| formula | symmetry | method | bulk elastic modulus [GPa] |
|---|---|---|---|
| hexagonal Pr7Pt3 | #186 | r2SCAN | 54 |